First-principles data

[ωB97X-D3(BJ)] gaseous BiBr, name: bismuth monobromide: ZPVE = 0.015 eV, harmonic wave number ν̃_harm = 244 cm⁻¹
[ωB97X-D3(BJ)] gaseous TaCl5(NH3), name: amminepentachlorotantalum: ZPVE = 1.257 eV
[ωB97X-D3(BJ)] gaseous CrF⁺, quintet, cation of: chromium monofluoride: ZPVE = 0.050 eV, harmonic wave number ν̃_harm = 801 cm⁻¹
[ωB97X-D3(BJ)] gaseous SnMe(OMe)⁻, doublet, anion of: methoxo(methyl)tin: ZPVE = 2.044 eV
[ωB97X-D3(BJ)] gaseous AlH2(hmds)⁻, doublet, anion of: (bis(trimethylsilyl)amido)dihydridoaluminium: ZPVE = 6.601 eV
[ωB97X-D3(BJ)] gaseous RuMeCl⁻, quartet, anion of: chloro(methyl)ruthenium: ZPVE = 0.930 eV, lowest harmonic frequency = 25 cm⁻¹, highest ν_harm = 3072 cm⁻¹
[ωB97X-D3(BJ)] gaseous MoPhCl5⁻, doublet, anion of: pentachloro(phenyl)molybdenum: ZPVE = 2.645 eV
[ωB97X-D3(BJ)] gaseous TiOBr⁺, singlet, cation of: bromooxotitanium: ZPVE = 0.114 eV
[ωB97X-D3(BJ)] gaseous ZrCl4(NHMe2)⁻, doublet, anion of: tetrachloro(dimethylamine)zirconium: ZPVE = 2.726 eV
[ωB97X-D3(BJ)] gaseous Ir(allyl)(CO)⁻, doublet, anion of: (allyl)(carbonyl)iridium: ZPVE = 2.114 eV
[ωB97X-D3(BJ)] gaseous Ru(allyl)I(CO)3⁺, doublet, cation of: (allyl)tricarbonyliodoruthenium: ZPVE = 2.703 eV
[ωB97X-D3(BJ)] gaseous Rh(allyl)(CO)2, name: (allyl)dicarbonylrhodium: ZPVE = 2.392 eV